Formula  System  Functional  Remark  Initial-state Bader charge of Ti (no core hole) [e]  Bader atomic charge q(Ti) in the core-hole final state, hole charge counted [e]  Highest minus lowest initial-state Ti 2p3/2 core-level shift (CLS) among like atoms [eV]
clean (100) surface of TiN  surface Ti atom (bonded to 5 N, and to N of the adsorbate; 0.1 Å below the adsorbate-free surface's top heavy atom; one of 2 alike) beside reacted NF3 (split into N (on N and Ti) and 3 × F (on Ti)), coverage 0.86 per nm²  r2SCAN on r2SCAN+rVV10 geometries  other products may be lower  1.87  1.50  0.07